First-principles data

bcc W(110) under a thin melt-quenched SiO2 layer deposited with about 4 extra O atoms per nm², layer areal density 44 atoms/nm², average of 2 samples, 114 Å² in-plane cell / r²SCAN (remark: a learned potential made the layer) / mean length of the W–O bonds joining the added atoms to the substrate 2.12 Å